Simulation summary

[r²SCAN] Sr3NF3 [Pm-3m], (210) surface, ending in SrN (out of Sr2NF) over SrF (out of SrF2) and Sr2NF, from the bulk band edges: electron affinity = 0.62 eV
[r2SCAN+rVV10] defect chalcopyrite CdGa2Se4 (112) surface [I-4], top layer 1.5 Se (out of 2 Se), then CdGa2, from the bulk band edges: electron affinity = 4.57 eV